First-principles data

crystal; space group; theory; result
AgAuI4Li2; I-42m, no. 121; r²SCAN+rVV10; distance to the next valence band 0.00 eV
Rb2CoF5; Pmmm; r²SCAN+U; "nearest neighbours (Co–F) 1.89 Å; nearest neighbours (Rb–F) 2.94 Å"